Computed values

| crystal | symmetry | case | method | remark | result |
|---|---|---|---|---|---|
| short-circuited metal-ferroelectric-metal stack of orthorhombic Pca2_1 HfO₂(001) with NiO₂-terminated LaNiO₃(001) on both sides | - | 8 cation planes thick, cubic perovskite LaNiO3 strained to fit the film, abrupt single-domain model, polarization counted from cubic fluorite | LDA on r²SCAN+rVV10 geometries | not checked against measurements; the electrode is strained by up to 6.6%; an electrode reconstructed; a band edge is near the Fermi level in r2SCAN+rVV10, so carriers may spill into the film | Ez in the film (+z along the out-of-plane polarization) -1.1 MV/cm |
| ferroelectric orthorhombic hafnium dioxide | - | diffusion of interstitial K, path: the lowest for long-range travel along one line, charge +1 | DFT (r2SCAN) | a rival form or path lies close; not checked against measurements | migration volume ΔVm = ∂Em/∂P 2.3 Å^3; ∂Em/∂ε_biax in the (001) plane, tensile strain positive 71 meV/%; strain coefficient of the migration energy under uniaxial tension along [100] 49 meV/% |
| fluorinated anatase TiO2(101), with 5.2 terminal F and 5.2 bridging F per nm² | - | surface Ti atom (bonded to 2 F and 4 O; 1.7 Å below the surface's top heavy atom; one of 6 alike) | PBEsol ΔSCF on r²SCAN+rVV10 geometries | its lab check passed, but had no case like this; its calibration, in a metal, may not carry over; less sure, as electrons probably drifted into a level that the hole pulls down; functionals disagree widely; less sure for a transition metal in a compound | Ti 2p3/2 CEBE (vs. vacuum, calibrated to one measured line) 465.13 eV |
| amorphous In-Zn-O with In:Zn = 5:1 | - | O atom (bonded to 4 In; 3.49 Å from the defect) at interstitial H (charge -1; as H on metal; nearest metals Zn at 1.6 Å, In at 1.9 Å, In at 2.9 Å, Zn at 3.1 Å and In at 3.5 Å) | DFT (r2SCAN) | not checked against measurements; a learned potential made the glass; usually not the lowest form at this charge; without the cell's charged background, about 0.2 eV higher per unit of positive charge; with the core hole its sign may differ | initial-state chemical shift of the O 1s binding energy from its mean in the defect-free film 0.18 eV; defect-induced initial-state shift in the O 1s binding energy of the same atom -0.04 eV |
| gaseous B(OEt)3 | - | - | PBE0-D3(BJ) | - | d_B-O (central atom-ligand bond) 1.364 Å; IAO atomic charge at the B center 0.67 e; atoms-in-molecules (AIM) charge of the central B atom 2.38 e |
| tetragonal (P42/nmc) ZrO2 with Si on 12.5% of the cation sites, with the dopants clustered on neighbouring sites | - | stress-free, Zr28Si4O64 cell | r²SCAN+rVV10 | this method missed its lab check; the monoclinic phase is strongly distorted; the tetragonal cell is distorted, and is tetragonal only on average | energy relative to the monoclinic phase -42.6 meV per formula unit |
| amorphous SiO2 with 4.1 OH per nm², carrying the product of O-H* + Ru(dmpd)2 → O-Ru(dmpd)* + Hdmpd | - | H2 adsorbed, 1.45 nm² cell, gas at 10 Pa | transition-state theory on ωB97M-V//r²SCAN+rVV10 | not checked against measurements; one patch of a glass that a learned potential made; the precursor's own reaction is doubtful; the slab has a lower form | log10 of the equilibrium fractional coverage by the intact molecule at 250 °C, ignoring reactions -5.4 |
| gallium(III) phosphide (GaP) | - | Fᵢ center, charge -1, no free-carrier scattering, 1e20 defects/cm³ | HSE06 (partly with r²SCAN force constants) + T-matrix and Boltzmann transport | the same calculation in r2SCAN missed its lab check on dopants that give free carriers; the defect's scattering is probably a little low | average phonon-defect scattering rate at 0.5 THz 0.0098 ns⁻¹; average phonon-defect scattering rate at 1 THz 0.19 ns⁻¹; average phonon-defect scattering rate at 1.5 THz 1.5 ns⁻¹; average phonon-defect scattering rate at 2 THz 28 ns⁻¹; average phonon-defect scattering rate at 3 THz 65 ns⁻¹ |
| [Co(C₃H₆NO₂)(H₂O)₄]⁺(aq) | - | octahedral, quartet, ligand bound by 1 amine N and 1 carboxyl O; ligand, in any protonation state: L-alaninate | ωB97M-V/SMD//B3LYP-D4 with no outer waters | - | Co–O(carboxyl) Wiberg bond index 0.20; Co–ligand Wiberg bond order (amine N donor) 0.22; minimum Co–water Wiberg bond order 0.14; max. WBI(Co–OH2) 0.15 |
| bare Ru(0001) | - | reaction SiH2* → SiH* + H* (further dissociation; following SiH4 → SiH3* + H* and then SiH3* → SiH2* + H*; the grafted Si is bonded to three Ru of the surface), 1.01 nm² cell | transition-state theory on RPBE//r²SCAN+rVV10 | not checked against measurements; a ligand had already left the adsorbed group, unlike in the equation; the saddle may be that of another motion; the starting fragment isn't quite the equation's | log₁₀ of the first-order rate constant for barrier crossing at 100 °C, in s⁻¹ 5.4; log₁₀ of the first-order rate constant for barrier crossing at 200 °C, in s⁻¹ 7.0; log₁₀ of the first-order rate constant for barrier crossing at 300 °C, in s⁻¹ 8.1; log₁₀ of the first-order rate constant for barrier crossing at 400 °C, in s⁻¹ 8.8 |
| InAs | F-43m | Al on In's site at the intrinsic stacking fault on (111), charge 0 | r²SCAN (VASP) | - | Bader charge on Al at the site closest to the fault plane 2.0 e; minimum Al–As separation for the site nearest the fault plane 2.494 Å; Al off-site displacement (site nearest the fault plane) 0.00 Å; aluminum Bader net charge away from the fault (bulk-like site) 2.0 e; d_min(Al–As) far from the fault 2.494 Å; Al off-site displacement (far from the fault plane) 0.00 Å |
| the transition state in the aqueous oxidation of the Si-H bond of Si(BH3⁻)(SiH3)(OH)-H (a cluster model of silicon with boron) by peracetic acid | - | 3 further explicit waters, etchant at 1 mol/L, one-step oxidation; at this point: Si-O forms, H-O forms, Si-H breaks and O-O breaks | ωB97M-V/SMD//B3LYP-D4 | - | WBI(Si–H_leaving) 0.67; central Si atomic charge (IAO) 0.85 e; charge of the departing H atom in the intrinsic atomic orbital basis -0.12 e; Wiberg bond order (WBO) of the forming silicon–oxygen bond 0.07 |
| pristine Mo(110) | - | tricarbonyl(cycloheptatriene)molybdenum adsorbed on a full inhibitor layer of aniline (bound by aniline → C6H6N* + ½ H2; 2.6 per nm²), less one molecule per cell,, 1.54 nm² cell, gas at 10 Pa | transition-state theory on rev-vdW-DF2//r²SCAN+rVV10 | not checked against measurements; the adsorbed molecule has taken so much charge that it has all but reacted; with estimated vibrations | log10 of the equilibrium fractional coverage by the intact molecule at 250 °C, ignoring reactions 0.0 |
| ruthenium aluminide (RuAl) | Pm-3m | one B atom captured by the Al monovacancy, B next to 8 Ru and 6 Al, including the vacancy's formation, B taken from B2H6 with release of H2, removed Al referred to the pure element | r²SCAN+rVV10 on rescaled r²SCAN geometries | not checked against measurements | E_sol (no ZPE) 2.22 eV; zero-point-corrected dissolution energy (zero-point term from r²SCAN) 1.82 eV |
| product complex for the gas-phase ligand-exchange reaction PtF₆ + AlH(CH₃)₂ → PtHF₅ + Al(CH₃)₂F | - | triplet | ωB97M-V//ωB97X-D3(BJ) | not checked against measurements; strong spin-orbit coupling is left out | enthalpy relative to the separated reactants at 298 K -645.8 kJ/mol |
| low-density amorphous InGaZnO₄ (5.53 g/cm³) | - | In atom (with a share of the trapped electrons; neighbours O at 2.13, 2.23 and 2.30 Å; nearest metal Zn at 2.82 Å; 4.48 Å from the defect) at interstitial H (charge -1; as a hydroxyl; nearest metals Zn at 2.3 Å, Zn at 2.4 Å, Ga at 3.0 Å, In at 3.0 Å and Zn at 3.0 Å) | r²SCAN ΔSCF | not checked against measurements; a learned potential made the glass; metals trap two of the electrons, and in HSE06 such forms are almost never as stable as charge +1; includes a lasting rearrangement of the glass; without the cell's charged background, about 0.2 eV higher per unit of positive charge | In 3d BE shift vs. mean In BE of the defect-free film -0.45 eV |